Calculated properties

CeRhIn5 (No. 123)
functional: r²SCAN
atomic volume: 23.6 Å3/atom

ZrCrAl5 (No. 123)
functional: r²SCAN
partial DOS of Zr 4d states at EF per eV and Zr atom: 0.63
partial DOS of Cr 3d states at EF per eV and Cr atom: 0.71
partial DOS of Al 3p states at EF per eV and Al atom: 0.19

BaCaSn2O6 (Pmc21)
functional: HSE06
theoretical Eg^dir: 3.37 eV
theoretical band gap including spin-orbit coupling: 3.34 eV
theoretical minimum direct band gap with spin-orbit coupling: 3.37 eV

YRh5SnP2 (P4/mmm)
functional: r²SCAN
yttrium electric field gradient (Vzz): -8.65 ×10²¹ V/m²
yttrium electric field gradient (EFG) asymmetry parameter: 0.00
tin electric field gradient (Vzz): 0.52 ×10²¹ V/m²
tin electric field gradient (EFG) asymmetry parameter: 0.00
phosphorus electric field gradient (Vzz): 5.01 ×10²¹ V/m²
phosphorus electric field gradient (EFG) asymmetry parameter: 0.00

La2Al3Ge4 (No. 64)
functional: r²SCAN
imaginary part of the interband dielectric function at 3 eV: 21
imaginary part of the interband dielectric function at 5 eV: 8.4

Ca3LaP2N (No. 71)
functional: r²SCAN
bulk-to-shear modulus ratio: 1.59
compressional wave velocity: 6.06 km s⁻¹
shear sound velocity: 3.55 km s⁻¹
Debye-averaged speed of sound: 3.93 km s⁻¹
Debye temperature (ΘD): 406 K
κph,min: 0.88 W m-1 K-1

Cu2ZnSnSe3S (No. 8)
functional: r²SCAN
B0: 67 GPa

LaTiTaO6 (No. 5)
functional: r²SCAN
theoretical minimum direct band gap with spin-orbit coupling: 4.04 eV

MgZr2O5 (No. 63)
functional: r2SCAN shifted to the HSE06 gap
n (E ∥ a, λ = 589 nm): 1.90
refractive index nb at 589 nm: 1.96
refractive index nc at 589 nm: 1.89

La3RuAu2 (No. 65)
functional: r²SCAN
worst-axis ρ0λ: 18.4 ×10⁻¹⁶ Ω m²

Rb3WO3F3 (R3)
functional: r²SCAN
W–O nearest-neighbor distance: 1.78 Å
W–F nearest-neighbor distance: 2.09 Å
Rb–F nearest-neighbor distance: 2.70 Å

Li2PtGa (No. 216)
functional: r²SCAN
lightness in the CIE L*a*b* color space: 90
CIELAB a*: -1
CIELAB b* (+ yellow, − blue): 13
C* (CIELAB color): 13